Calculated properties

Hf(NMe2)4 adsorbed on hydroxylated β-Ga2O3(010), with 5.8 terminal OH and 5.8 bridging OH per nm², coverage 0.73 per nm², reacted: HfC8H26N4 (with H2 from the surface, on O)
functional: HSE06-D3//r2SCAN+rVV10
remark: not checked against measurements; other products may be lower
reactive adsorption energy relative to the gas-phase molecule (negative = exothermic): -3.10 eV

Si(OEt)4 adsorbed on bare rutile SnO2(110), coverage 0.78 per nm², reacted: split into SiC6H15O3 (on O and Sn) and C2H5O (on Sn), 1 Si-O bond opened
functional: ωB97M-V//r2SCAN+rVV10
remark: not checked against measurements; depends on the slab's thickness; other products may be lower
reactive adsorption energy relative to the gas-phase molecule (negative = exothermic): -3.94 eV

trimethylchlorosilane adsorbed on clean MgO(100), coverage 0.71 per nm², reacted: split into SiC3H9 (on O) and Cl (on Mg), 1 Si-Cl bond opened
functional: RPBE-D3//r2SCAN+rVV10
remark: not checked against measurements; other products may be lower
reactive adsorption energy relative to the gas-phase molecule (negative = exothermic): -1.17 eV

NF₃ on pristine TiN(111) with an outermost Ti layer, coverage 1.08 per nm², reacted: split into N (on Ti) and 3 × F (on Ti), 3 F-N bonds opened
functional: vdW-DF2
remark: the same calculation in r2SCAN+rVV10 missed its lab check; other products may be lower
reactive adsorption energy relative to the gas-phase molecule (negative = exothermic): -18.06 eV

adsorbed SiH₃(NiPr₂) on unpassivated Si(100) with a p(2×2) buckled-dimer reconstruction, coverage 0.85 per nm², reacted: split into SiC6H16N (on Si) and H (on Si), 1 Si-H bond opened
functional: ωB97M-V//r2SCAN+rVV10
remark: the same calculation in r2SCAN+rVV10 missed its lab check; other products may be lower
reactive adsorption energy relative to the gas-phase molecule (negative = exothermic): -2.91 eV

F2 adsorbed on fluorinated monoclinic HfO2(001), with 7.6 bridging F per nm², coverage 0.95 per nm², reacted: split into 2 × F (on Hf), 1 F-F bond opened
functional: ωB97M-V//r2SCAN+rVV10
remark: not checked against measurements; one of several forms of this termination; the surface is metastable, as it has a lower form; other products may be lower
reactive adsorption energy relative to the gas-phase molecule (negative = exothermic): -3.41 eV

hexafluoroacetylacetone (enol) adsorbed on Si0.5Ge0.5(100)-(2×1), with one H on each dimer atom, coverage 0.82 per nm², reacted: C5H3O2F6 (with H from the surface, on Si)
functional: ωB97M-V//r2SCAN+rVV10
remark: not checked against measurements; one random arrangement of the alloy; other products may be lower
reactive adsorption energy relative to the gas-phase molecule (negative = exothermic): -1.93 eV

COS/RuAl(110) adsorption system with a bare substrate, coverage 1.00 per nm², reacted: split into CO (on Ru) and S (on Al and Ru), 1 S-C bond opened
functional: vdW-DF2
remark: the same calculation in r2SCAN+rVV10 missed its lab check; other products may be lower
reactive adsorption energy relative to the gas-phase molecule (negative = exothermic): -3.13 eV

adsorbed Br₂ on clean Pnma NiSi(010), with b the shortest cell edge, coverage 0.89 per nm², reacted: split into 2 × Br (on Si), 1 Br-Br bond opened
functional: vdW-DF2
remark: not checked against measurements; the thin slab distorts; the surface is metastable, as it has a lower form
reactive adsorption energy relative to the gas-phase molecule (negative = exothermic): -3.46 eV

XeF2 adsorbed on amorphous SiO2 with 4.1 Si-CH3 per nm², coverage 0.69 per nm², reacted: split into Xe (unbound), CH3F (with CH3 from the surface, unbound) and F (on Si), 2 Xe-F bonds opened
functional: HSE06-D3//r2SCAN+rVV10
remark: not checked against measurements; one small patch, and a learned potential made the glass; other products may be lower
reactive adsorption energy relative to the gas-phase molecule (negative = exothermic): -6.62 eV

O₃ adsorbed on monolayer MoS₂ (freestanding), coverage 0.72 per nm², reacted: split into O (on S) and O2 (unbound), 1 O-O bond opened
functional: HSE06-D3//r2SCAN+rVV10
remark: not checked against measurements; other products may be lower
reactive adsorption energy relative to the gas-phase molecule (negative = exothermic): -2.61 eV

AlMe3 adsorbed on GaN(0001), with three Cl for every four top Ga atoms, coverage 0.95 per nm², reacted: split into AlC2H6Cl (with Cl from the surface, unbound) and CH3 (on Ga), 1 Al-C bond opened
functional: r2SCAN+rVV10
remark: not checked against measurements; the slab has an unscreened polarization field; counts from the monomer, though the vapour can be largely dimers; other products may be lower
reactive adsorption energy relative to the gas-phase molecule (negative = exothermic): -1.12 eV